Formula	Symmetry	Case	Functional	Remark	Static dielectric constant ε0	expt.
Cs3LaSc2S6	Cm	-	r2SCAN meta-GGA	-	14.2	-
Cs2HgSnS4	C2	-	r2SCAN meta-GGA	-	10.0	-
Ga4SiO8	C2/m	+4.5% biaxial strain in the (001) plane	DFT (PBEsol)	-	32.5	-
Ga3AlPAs3	Pmm2	-	DFT (PBEsol)	doubtful	13.9	-
LiCuAl2S4	I-4	-	r2SCAN meta-GGA	-	7.1	-
Sr2AuO2Cl	R-3m	on the lattice of Sr2AuO2Br	DFT (PBEsol)	-	9.5	-
bridgmanite (magnesium metasilicate)	-	-	r2SCAN+D3(BJ)-ATM	-	15.9	MgSiO3 (phase not stated): static permittivity = 6 (ceramic, at 1 MHz)
Mg2ZnO3	Immm	-	r2SCAN+D3(BJ)	-	12.6	-
SrOF	C2/m	-	DFT (PBEsol)	-	8.0	-
thallium(I) phosphate (Tl3PO4)	P63	-	DFT (PBEsol)	-	14.3	-
NbRuAs	F-43m	-	DFT (PBEsol)	-	36.1	-
TlTeS	P1	+2.25% biaxial strain in the (001) plane	r2SCAN meta-GGA	doubtful	23.0	-
calcium titanate-type magnesium aluminate	-	+2.25% uniaxial strain along [100], other dimensions held	DFT (PBEsol)	-	17.1	unstrained MgAl2O4 (spinel, Fd-3m): static permittivity = 8.4 (single crystal, 298 K, at 1 MHz)
CsCP	R3m	-	DFT (PBEsol)	-	4.9	-
AgAlSiSe4	I-4	-	DFT (PBEsol)	-	9.8	-
Ra3Sr2CaSe3Te3	Cm	-	DFT (PBEsol)	-	13.1	-
CsRbSc2O4	P-6m2	-	DFT (PBEsol)	-	21.1	-
yttrium nitride (YN)	P63/mmc	+4.5% shear strain between [1-100] and [11-20]	DFT (PBEsol)	doubtful	64.1	-
CaPbTe2	P4/mmm	-	DFT (PBEsol)	doubtful	56.6	-
MgMoN2	P63/mmc	+4.5% shear strain between [0001] and [11-20]	r2SCAN meta-GGA	-	15.6	-
Na2CsNbO4	I-42m	-	DFT (PBEsol)	-	7.0	-
Li2HgSiSe4	I-42m	-	r2SCAN+D3(BJ)-ATM	-	11.3	-
RaSrBr4	R-3m	-	r2SCAN+D4	-	7.8	-
K2Ba2BiSb	P-4m2	-2.25% biaxial strain in the (100) plane, other dimensions held	r2SCAN meta-GGA	-	8.8	-
Sc4Ga3N7	R3m	-	DFT (PBEsol)	doubtful	74.2	-
B3 beryllium selenide	-	-	PBEsol+D3(BJ)	-	7.6	-
NaGaPH	P3m1	-	DFT (PBEsol)	-	12.0	-
rock-salt SrO	Fm-3m	-0.8% biaxial strain in the (001) plane	r2SCAN+D3(BJ)-ATM	-	16.1	unstrained SrO (rocksalt, Fm-3m): static permittivity = 13.1
Na2SrGeI6	R3	-	r2SCAN meta-GGA	-	13.5	-
Rb2Zn2OSe2	C2/m	+1% uniaxial strain along [100]	r2SCAN meta-GGA	-	9.5	-
KBiTi2O6	P4mm	-	DFT (PBEsol)	doubtful: two programs disagree under PBEsol	76.8	static permittivity = 500 (tetragonal, along c, 298 K)
Pb4CdSTe4	R-3m	-	DFT (PBEsol)	doubtful	130.3	-